Computed values

Crystal	Space group	Method	V/N [Å3/atom]
Li₂Sr₉Zn₄O₁₄	C2/m	HSE06	15.3